First-principles data

Task: estimate the r2SCAN+rVV10 result for TcGa2Sn in P21/c.
Answer: highest zone-centre line's slope with pressure 4.51 cm⁻¹ per GPa, highest zone-centre line's Grüneisen parameter 1.75, highest Raman-active line's slope with pressure 4.89 cm⁻¹ per GPa, least Grüneisen parameter of a zone-centre line above 50 cm⁻¹ -0.77, bulk modulus under hydrostatic pressure 115 GPa and highest vibration at Γ, without the longitudinal shift 297 cm⁻¹

Task: estimate the DFT (r2SCAN) result for HfGe in Pnma.
Answer: highest zone-centre line's slope with pressure 3.32 cm⁻¹ per GPa, highest zone-centre line's Grüneisen parameter 1.87, highest Raman-active line's slope with pressure 3.32 cm⁻¹ per GPa, least Grüneisen parameter of a zone-centre line above 50 cm⁻¹ 1.31, bulk modulus under hydrostatic pressure 138 GPa and highest vibration at Γ, without the longitudinal shift 244 cm⁻¹

Q: What does DFT (r2SCAN) give for Ru2Ir2BeSi2 in Pnma?
A: The highest zone-centre line's slope with pressure is 3.17 cm⁻¹ per GPa, the highest zone-centre line's Grüneisen parameter is 1.90, the highest Raman-active line's slope with pressure is 3.07 cm⁻¹ per GPa, the least Grüneisen parameter of a zone-centre line above 50 cm⁻¹ is 1.12, the bulk modulus under hydrostatic pressure is 266 GPa and the highest vibration at Γ, without the longitudinal shift is 444 cm⁻¹.

Task: estimate the DFT (r2SCAN) result for Ba2Sc2O5 in Pbam.
Answer: highest zone-centre line's slope with pressure 5.38 cm⁻¹ per GPa, highest zone-centre line's Grüneisen parameter 0.80, slope with pressure of the highest Raman-active line 5.38 cm⁻¹ per GPa, least Grüneisen parameter of a zone-centre line above 50 cm⁻¹ -0.10, bulk modulus under hydrostatic pressure 108 GPa and highest vibration at Γ, without the longitudinal shift 724 cm⁻¹